Within transition-state theory on ωB97M-V//r²SCAN+rVV10, the reaction Ru(tmm)(CO)3 → Ru(tmm)(CO)2* + CO (Ru(tmm)(CO)3 = tricarbonyl(trimethylenemethane)ruthenium) at a full inhibitor layer of tris(dimethylamino)(methyl)silane (bound by SiMe(NMe2)3 + H* → SiC5H15N2* + C2H7N; 1.4 per nm²) on amorphous SiO2 surface bearing 4.1 OH groups per nm² (A = 1.45 nm², P = 10 Pa) (remark: not checked against measurements; one patch of a glass that a learned potential made; the slab has a lower form; with estimated vibrations) is found to have an Arrhenius activation energy of the reaction from the adsorbed state at 250 °C of 1.65 eV, a log10(k/s⁻¹) from the adsorbed state at 250 °C of -4.0, a lg(k_rev/s⁻¹), T = 250 °C of 11.0 and a log10 of the reactive sticking probability at 250 °C of -15.9.
The reaction O-H* + Ru(EtCp)2 → O-Ru(EtCp)* + EtCpH (Ru(EtCp)2 = bis(ethylcyclopentadienyl)ruthenium) at a full inhibitor layer of bis(dimethylamino)dimethylsilane (bound by SiMe2(NMe2)2 + H* → SiC4H12N* + C2H7N; 2.0 per nm²) on β-Si3N4(0001) surface with OH and NH densities of 6.0 and 6.0 nm⁻², respectively (A = 1.50 nm², P = 10 Pa) was studied in transition-state theory on optB88-vdW//r²SCAN+rVV10 (remark: not checked against measurements; from a constrained structure, not a true saddle; the slab has a lower form; with estimated vibrations), where its Arrhenius activation energy of the reaction from the adsorbed state at 250 °C equals 4.07 eV, its log10(k/s⁻¹) from the adsorbed state at 250 °C equals -26.0 and its log10 of the reactive sticking probability at 250 °C equals -37.7.